According to PBEsol ΔSCF on r2SCAN+rVV10 geometries, an O atom (in Cl2HHfO; bonded to H and Hf; accepting an H bond from O) of the adsorbed product of the step O-HfCl3* + H2O → O-HfCl2(OH)* + HCl (earlier: HfCl4 binds at O-H and loses Cl as HCl) on (101)-oriented α-cristobalite SiO2 with a single-silanol surface concentration of 4.9 × 10¹⁴ cm⁻² (at a coverage of 0.61/nm²) (remark: not checked against measurements; the product may have lower forms) has an O 1s binding energy shift relative to O bonded to 2 H in gas-phase H2O of -1.83 eV.

According to r2SCAN ΔSCF, an O atom (bonded to 1 Si at 1.62 Å and 2 Pt at 2.13 to 2.14 Å; 1.5 Å outside the electrode's outer plane) in a stack of amorphous SiO2 between Pt(111) electrodes (remark: atoms' shifts narrowly missed their lab check; one small model of the interface; the stack has a lower, rebuilt form; the shift's zero is unsure by a few tenths of an eV) has an O 1s CLS vs. mean BE in a-SiO2 at 3–5.5 Å from the metal of -1.84 eV.

At the r2SCAN ΔSCF level, an O atom (neighbours Ga at 1.90 Å (which has 4 O), In at 2.12 Å (5 O), In at 2.29 Å (6 O), In at 2.32 Å (5 O)) in amorphous oxide with a metal composition of In:Ga:Zn = 2:1:1 (quenched structure 5, no defects) (remark: not checked against measurements; a learned potential made the glass) shows a XPS chemical shift ΔEb of the O 1s level relative to its mean in the defect-free film of 0.35 eV.

At the HSE06 ΔSCF on r2SCAN geometries level, an O atom (neighbours Ga at 1.82 Å (which has 4 O), Zn at 1.96 Å (5 O), Ga at 2.01 Å (5 O), Zn at 2.28 Å (4 O); 3.37 Å from the defect) at interstitial H (charge -1; as H on metal; nearest metals In at 1.8 Å, Zn at 2.2 Å, Zn at 2.9 Å, Zn at 2.9 Å and Ga at 3.1 Å) in amorphous oxide with a metal composition of In:Ga:Zn = 1:3:2 (remark: not checked against measurements; a learned potential made the glass; usually not the lowest form at this charge; includes a lasting rearrangement of the glass; without the cell's charged background, about 0.2 eV higher per unit of positive charge) shows a XPS chemical shift ΔEb of the O 1s level relative to its mean in the defect-free film of 0.33 eV.